Simulation summary

Calculations on the aqueous cleavage of the Si-F bond of Si(OH)3-F by NH3 (3 further explicit waters, etchant at 1 mol/L, associative path) with ωB97M-V/C-PCM//B3LYP-D4 (remark: this method missed its lab check) yield a Gibbs energy barrier at 25 °C (largest rise from the reactants or any minimum reached first) of 74.6 kJ/mol and a log10 of the Eyring rate per bond in s⁻¹ (25 °C, 1 mol/L of etchant) of -0.3.
Calculations on (Zn, W) co-doped anatase TiO<sub>2</sub> (1 Zn_Ti + 1 W_Ti in 8 f.u.) (energetically most favorable arrangement found, stress-free cell (P-42m), referred to ideal anatase axes with a ≤ b, mechanically clamped single-domain response at 0 K) with r2SCAN+rVV10 with PBEsol's Born charges and ε∞ (remark: this method missed its lab check) yield a mean static permittivity of 40.5, a static permittivity along a of 49.4, a static permittivity along b of 49.4 and a static permittivity along c of 22.8.
With r2SCAN+rVV10, we obtain for a gain peak (mostly the Si-H stretch of SiH bonded to three Si) in the infrared difference spectrum (after less before, reacting groups only, field normal to the surface, 20 cm-1 line width) of the step Si-H* + HfBr4 → Si-HfBr3* + HBr on H-terminated Si(100)-(2×1) (one H per dimer atom) (simulation cell of 1.2 nm²) (remark: the product may have lower forms) a harmonic wavenumber of 2182 cm-1.
Calculations on monoclinic (P21/c) HfO2 (clamped to the polar phase's (101) plane at -3% biaxial strain, in its own lowest orientation) with r2SCAN+rVV10 (remark: the monoclinic phase is strongly distorted) yield a density of 10.204 g/cm³ and an effective polar phonon frequency of 286 cm-1.
With r2SCAN+rVV10 on r2SCAN geometries, we obtain for Al dissolved interstitially in low-k organosilicate glass (SiCOH) with two CH3 groups for every three Si (ε<sub>F</sub> = E<sub>g</sub>/2, referenced to the VBM) (remark: not checked against measurements; the glass is a bond-switching model) a most stable charge state of 1 e.
Calculations on single Na atom on freestanding monolayer 1H-TaS<sub>2</sub> with a V_Ta defect with rev-vdW-DF2 (remark: not checked against measurements) yield a barrier to pass through the sheet from where it lands of 0.78 eV.
With optB88-vdW//rev-vdW-DF2, we obtain for SiBr<sub>2</sub>Cl* on ScSi(010) (Sc/Si termination, cell with c < a < b) (remark: the same calculation in rev-vdW-DF2 missed its lab check; the program warned about an electronic state; some starts fell apart, so it may be short-lived) a formation energy (against HCl(g), SiH4(g), HBr(g) and H2(g)) of -5.11 eV.
With a collision-limit estimate on PBE0-D3(BJ), we obtain for the gas-phase reaction ZnBr2 → ZnBr + Br (remark: not checked against measurements) a log10 of an upper bound on the high-pressure rate constant in s⁻¹ (200 °C) of -23.5, a log10 of an upper bound on the high-pressure rate constant in s⁻¹ (300 °C) of -16.4 and a log10 of an upper bound on the high-pressure rate constant in s⁻¹ (400 °C) of -11.5.
Calculations on an N atom (bonded to 2 C and Si, and to Ga of the surface) of intact adsorbed SiH3(NMe2) on a-InGaZnO<sub>4</sub> (6.9 OH/nm²) (coverage 0.86 × 10¹⁴ cm⁻²) with HSE06 ΔSCF on r2SCAN+rVV10 geometries (remark: not checked against measurements; one small patch, and a learned potential made the glass; the surface is metastable, as it has a lower form; partly dissociated, with a bond stretched by over 18%) yield a core-level N 1s binding-energy shift (relative to N bonded to 2 C and Si in gaseous SiH3(NMe2)) of -0.65 eV.
Calculations on the post-reaction complex for the gas-phase ligand metathesis AlH(CH<sub>3</sub>)<sub>2</sub> + Al(C<sub>2</sub>H<sub>5</sub>)<sub>3</sub> → Al(C<sub>2</sub>H<sub>5</sub>)(CH<sub>3</sub>)<sub>2</sub> + AlH(C<sub>2</sub>H<sub>5</sub>)<sub>2</sub> (multiplicity = 1) with r2SCAN-D4//ωB97X-D3(BJ) (remark: not checked against measurements) yield an enthalpy at 298 K relative to the separated reactants of -126.8 kJ/mol.
With r2SCAN-D4/SMD//B3LYP-D4 with 12 explicit outer waters, we obtain for the solution-phase equilibrium [Ni(HSO<sub>4</sub>)(H<sub>2</sub>O)<sub>5</sub>]⁺ ⇄ [Ni(SO<sub>4</sub>)(H<sub>2</sub>O)<sub>5</sub>] + H⁺ (solvent: water) (ligand, in any protonation state: sulfate) (remark: the same calculation in ωB97M-V/SMD missed its lab check; the method's mean absolute error on like measurements is 2.6 log units) a pKa at 25 °C of -3.1.
Calculations on the reactant complex of the gas-phase abstraction HfCl4 + SiH3 → HfCl3 + SiH3Cl (doublet) with r2SCAN-D4//ωB97X-D3(BJ) (remark: not checked against measurements; strong spin-orbit coupling is left out) yield an enthalpy at 298 K relative to the separated reactants of -23.2 kJ/mol.
With LAK on r2SCAN geometries, we obtain for an H atom (of a hydroxyl; nearest O at 1.003 and 1.64 Å; its O has In at 2.16 Å (which has 6 O), In at 2.17 Å (6 O), In at 2.38 Å (5 O)) at interstitial H (charge +1; as a hydroxyl; nearest metals Zn at 2.4 Å, In at 2.7 Å, In at 2.9 Å, In at 2.9 Å and In at 2.9 Å) in amorphous mixed oxide of indium, gallium and zinc in the atomic proportions 5:1:3 (remark: such values missed their lab check, which had only other elements; a learned potential made the glass; includes a lasting rearrangement of the glass) a quadrupole coupling C_Q of ²H of 0.183 MHz and a field-gradient asymmetry η of 0.03.
With CCSD(T)-corrected RPA+rSE//r2SCAN+rVV10, we obtain for HCl adsorbate on the (0001) surface of α-quartz SiO<sub>2</sub> with a geminal silanol coverage of 9.7 per nm² (undissociated, 0.70 molecules/nm²) (remark: not checked against measurements) an adsorption energy (negative if bound) of -0.20 eV.
Calculations on Si on Hf's site in a stack of amorphous HfO<sub>2</sub> between TaN(001) electrodes with 4.8 more O per nm² (3.0 Å from the terminating plane of the electrode at interface 1, local bonding 1 N + 6 O, density per area 8.0×10¹³ cm⁻²) with DFT-r2SCAN (remark: one site in one model) yield a number of Bader electrons that the electrode gains from the defect of -0.05, a length of the Si atom's shortest bond, to O of 1.6 Å and a Bader charge of the Si atom of 3.31 e.
With r2SCAN-D4//ωB97X-D3(BJ), we obtain for the gas-phase ion-pair formation e⁻ + Ru(CO)2(CNMe) → Ru(CO)2⁺ + CNMe⁻ (as loosely held pieces) + e⁻ (CNMe: methyl isocyanide) (remark: not checked against measurements) a thermochemical threshold energy at 0 K of 9.71 eV.